DFT results

When the calcium zirconium selenide Ca6ZrSe8 in Fm-3m (at 2 GPa) is calculated with r2SCAN, the softest optical mode frequency at q = 0 (negative if unstable) is 78.65 1/cm, the mean electronic dielectric constant ε_∞ is 5.488, the isotropically averaged refractive index n(λ → ∞) is 2.343 and the extraordinary minus ordinary refractive index is 0.000.